{"formula": "alpha-Al2O3", "sg": "#167", "case": "nitrogen–chlorine complex (NO–ClO), charge +1, spin 1/2, about C1 symmetry, nucleus: O with 4 Al at 1.87 to 1.97 Å, 2.81 Å from the atom with the most spin", "xc": "r2SCAN on HSE06 geometries", "electric quadrupole interaction constant eQV_zz/h of O-17 [MHz]": 2.32, "Voronoi atomic spin population ρ [electrons]": 0.015}